Simulation summary

Task: estimate the r2SCAN result for Cu2 Na1 O4 [No. 13].
Answer: B0 64 GPa

Q: What does r2SCAN give for Al1 Sb3 Ti5 [No. 62]?
A: The magnetization M is 0.00 μB/atom.

Task: estimate the r²SCAN+rVV10, against HSE06's band edges result for Ge on As's site in LiZnAsS4 [I-4].
Answer: acceptor level above the VBM 1.03 eV, deepest defect transition level, from the nearer of the VBM and CBM 1.03 eV, acceptor-related photoluminescence band maximum ħω_max 1.39 eV and classical barrier for nonradiative carrier capture 0.75 eV

Q: What does r²SCAN+rVV10 give for the (0001) face of Cs1 Cu8 [No. 164]?
A: The surface energy is 0.11 J m-2.

Q: What does r2SCAN give for Cu2 Ga9 Ir4 [No. 157]?
A: The V/N is 15.6 Å³/atom.

Q: What does r2SCAN give for Fe1 Si2 Zr2 [No. 12]?
A: The B0 is 146 GPa.

Q: What does HSE06 with spin-orbit coupling give for As2 Be1 Si3 [No. 115]?
A: The computed bandgap is 1.14 eV.

Q: What does r²SCAN+rVV10 give for I2 Mg2 Sn1 Te2 [No. 166]?
A: The E_f is -0.86 eV atom⁻¹.

Task: estimate the r2SCAN result for Nb1 Rh5 Se1 [No. 123].
Answer: magnetization M 0.00 μB/atom

Task: estimate the r2SCAN result for BaLa10Ru7Rh3Si8O [Amm2] (remark: the magnetic order is undecided).
Answer: maximum magnetic moment on an individual atom 0.06 μ_B, spontaneous magnetization 0.02 T and absolute spin polarisation at the Fermi level 3 %

Task: estimate the r2SCAN result for In5Al7N7 [Cm].
Answer: ρ 5.13 g/cc, formation energy with respect to competing phases 44 meV/atom, cohesion energy 4.88 eV atom⁻¹ and N(EF) 0.11 per eV per atom

Task: estimate the the study of adsorption in HSE06 (starting from r²SCAN+rVV10's structures) result for the (001) face of Ag1 Cl6 Cu1 Re1 [No. 4] (slab: large).
Answer: CO adsorption energy (HSE06) -0.49 eV

Task: estimate the r²SCAN+rVV10 result for the (110) face of In3 Se1 Te2 [No. 139].
Answer: surface energy 0.36 J m-2

Task: estimate the r²SCAN+rVV10 result for La1 N1 Pt1 [No. 139].
Answer: B0 124 GPa

Q: What does r²SCAN+rVV10 give for Cl2 N1 Sc2 [No. 166]?
A: The ρ is 3.41 g/cc, the formation energy with respect to competing phases is -42 meV/atom, the cohesion energy is 5.51 eV atom⁻¹ and the N(EF) is 0.28 per eV per atom.

Task: estimate the r²SCAN+rVV10 result for Ge1 Li2 Mg1 Se4 [No. 4].
Answer: ρ 3.67 g/cc, formation energy with respect to competing phases 6 meV/atom and cohesion energy 3.53 eV atom⁻¹
In the lab, Ge1 Li2 Mg1 Se4 (orthorhombic) shows a density of 3.686 g/cm³ (single crystal, 153 K, calculated from X-ray cell).